DFT results

Crystal & Space group & Functional & Remark & Heat of formation [eV atom⁻¹] & measured \\
\hline
LaZrPd2Sb2 & P-3m1 & r²SCAN+SOC & - & -1.02 & - \\
famatinite (Cu3SbS4) & - & DFT (PBEsol) & - & -0.27 & formation enthalpy -200 kJ/mol (298 K, EMF) \\
YFeSi & P4/nmm & PET-OMat-S (machine-learned potential) & - & -0.64 & - \\
MgGa2Te4 & P-42m & r2SCAN meta-GGA & - & -0.58 & - \\
BaZn & R-3m & DFT-LDA & doubtful: it includes the strain energy of another functional's geometry & -0.12 & - \\
TaNb2Co2Mo & Cmmm & MACE-MPA-0 (machine-learned potential) & - & -0.01 & - \\
ScHf5 & P-62m & r2SCAN meta-GGA & - & -0.01 & - \\
RuPdGa2 & Fm-3m & DFT (PBEsol) & - & -0.47 & - \\
Mo4CuPt3 & Amm2 & vdW-DF-cx & doubtful: it includes the strain energy of another functional's geometry & -0.19 & - \\
Na4CaSb2 & R-3m & HSE06 hybrid DFT & doubtful: it includes the strain energy of another functional's geometry & -0.64 & - \\
B6N2P2SbAs & P1 & HSE06 hybrid DFT & - & -0.15 & - \\
CdTi & P-6m2 & HSE06 hybrid DFT & doubtful: it includes the strain energy of another functional's geometry & 0.02 & - \\
Hf4InSnN2 & P-6m2 & HSE06 hybrid DFT & - & -1.06 & - \\
Au2CdSnS3Se & Cm & WC & doubtful: it includes the strain energy of another functional's geometry & -0.16 & - \\
ZrAl2Si & I4/mmm & r2SCAN meta-GGA & - & -0.47 & - \\
Cd2HgSnS4 & Pmm2 & r²SCAN+SOC & - & -0.48 & - \\
W2MnCr3 & Amm2 & r²SCAN+rVV10 & - & 0.27 & - \\
PtAg & P-3m1 & HSE06 hybrid DFT & doubtful: it includes the strain energy of another functional's geometry & -0.01 & - \\
RbHg4P2Bi & R-3m & DFT (PBEsol) & - & -0.04 & - \\
Zr2AuAg & Pmm2 & r2SCAN meta-GGA & - & -0.27 & - \\
FeCu2In4 & I4/mmm & PET-OMat-S (machine-learned potential) & not the ground state & 0.14 & - \\
Sn3As2P & C2/m & rev-vdW-DF2 & doubtful: it includes the strain energy of another functional's geometry & -0.02 & - \\
RbNaLi2Se2 & P4mm & r²SCAN+D3(BJ) & - & -1.36 & - \\
Sc2Se2Te & Immm & OFR2 & doubtful: it includes the strain energy of another functional's geometry & -1.65 & - \\